DFT results

We ran PBE on a sheet of BiSbSe3 and found that its formation energy is -0.3 eV/atom. We ran PBE on ordered Ga0.5Al0.5N [Pmn21] and found that its formation energy is -0.9 eV/atom. When manganese aluminium boride MAB phase is calculated with PET-OMat-S (machine-learned potential), the formation energy is -0.5 eV/atom. We ran BLYP on CuZnO2 [Cm] (remark: doubtful: it includes the strain energy of another functional's geometry) and found that its formation energy is -1.2 eV/atom.